compound; symmetry; theory; mass density [g cm⁻³]; ΔE vs. competing phases [meV atom⁻¹]; density of states at the Fermi energy [per eV per atom]
Tm5Ti3N8; R-3m; r²SCAN; 9.60; 99; 0.29